Calculated properties

According to GGA-PBEsol, Ba2UCrO6 in Fm-3m has a shear modulus (Hill average) of 77.95 GPa, a Young's modulus (Hill average) of 200.4 GPa, an elastic constant C11 of 279.2 GPa, an elastic constant C12 of 94.16 GPa, an elastic constant C44 of 69.52 GPa and a largest spin moment on one atom of 2.630 μB.

At the rev-vdW-DF2 level, PbGaAlBr6 in No. 146 (-0.5% uniaxial strain along [11-20]) shows a volume of 33.3 Å³ per atom.

At the GGA-PBEsol level, Al2NiFe in No. 123 (remark: without LO-TO splitting) shows a highest zone-center phonon of 393 cm⁻¹.

According to GGA-PBEsol, Ru2BaGeP in No. 107 has a lowest optical phonon at the zone centre (negative if imaginary) of 98.03 cm⁻¹.

According to MACE-MPA-0 (machine-learned potential), Mo2TiHfN2 in No. 6 has a shear modulus (Hill average) of 85.26 GPa, a Young's modulus (Hill average) of 227.7 GPa, a Poisson's ratio (Hill average) of 0.335, a longitudinal speed of sound in a polycrystal of 5.954 km/s, a transverse speed of sound in a polycrystal of 2.964 km/s and an elastic Debye temperature of 424.1 K.

According to SevenNet-0 (machine-learned potential), TaZrAl2N4 in No. 10 has a bulk modulus of 301 GPa.

At the HSEsol level, Sn3Cd5 in No. 123 shows a volume of 23.4 Å³ per atom.

According to r²SCAN+rVV10, MnCdSi in No. 129 has a density of states within about 0.4 eV of the Fermi level of 0.474 states/eV per atom and a largest spin moment on one atom of 2.500 μB.

Experiment gives La2Ti2O7 (monoclinic perovskite, P21) a band gap of 3.8 eV. According to r²SCAN, lanthanum dititanate in No. 12 has a computed smallest direct gap of 4.560 eV.

At the BEEF-vdW level, In3PdIrHf3 in No. 174 (+2% biaxial strain in the (11-20) plane) shows a density of states within about 0.2 eV of the Fermi level of 0.407 states/eV per atom.

According to MACE-MPA-0 (machine-learned potential), MnGe4 in No. 69 has a bulk modulus of 72 GPa.

According to WC, CuCoNiW in No. 216 (on the lattice of WRhCoCu) has a mean Fermi velocity of 2.257 10⁵ m/s and a spin polarisation near the Fermi level of -18.76 %.

According to HSE, GeO2 in C2/m has an electron effective mass of 0.50 electron masses.

According to HSE, AgAlO2 in P63/mmc (+2.4% biaxial strain in the (11-20) plane) has an onset of strong absorption (10 per μm) of 4.171 eV, a reflectance at 589 nm of 13.41 %, a refractive index at 589 nm of 2.155, an extinction coefficient at 589 nm of 0.000, a refractive index at 193 nm of 1.587 and an extinction coefficient at 193 nm of 1.253.

According to MS2, Sc2Ba2O5 in No. 123 (at 6 GPa) (remark: doubtful) has a hole mass (harmonic mean over directions) of 1.096 m_e.

At the HSE level, NiV6P in No. 143 (remark: doubtful: it includes the strain energy of another functional's geometry) shows a formation energy of -0.43 eV per atom.

At the MACE-MPA-0 (machine-learned potential) level, In2Ag6Cu3 in No. 12 (on the lattice of Au3Ag6In2) shows a shear modulus (Hill average) of 12.01 GPa, a Young's modulus (Hill average) of 33.30 GPa, a Poisson's ratio (Hill average) of 0.387, a longitudinal speed of sound in a polycrystal of 2.742 km/s, a transverse speed of sound in a polycrystal of 1.179 km/s and an elastic Debye temperature of 149.6 K.

At the HSE level, Ti2Te3 in No. 148 (-1.5% biaxial strain in the (10-10) plane) shows a computed band gap of 0.00 eV.

At the GGA-PBEsol level, RbCsBrI in No. 123 shows a computed band gap of 3.84 eV.

At the GGA-PBEsol level, ZrCa2O4 in No. 139 shows a computed band gap of 3.01 eV.

According to rev-vdW-DF2, PtZrSe2Te2 in No. 164 has a formation energy of -0.63 eV per atom.

At the HISS level, CoCu3 in Cmmm (on the lattice of CoPt3) shows a magnetic moment of 0.49 μB per atom.

At the r²SCAN+D3(BJ) level, ε-dititanium nitride (-2.4% biaxial strain in the (100) plane) shows an energy relative to the unstrained cell of 13.75 meV/atom and a mean in-plane stress, positive in tension of -7.822 GPa.

At the DFT-LDA level, SnNi4SiO8 in No. 216 (spins parallel) shows a largest spin moment on one atom of 1.509 μB.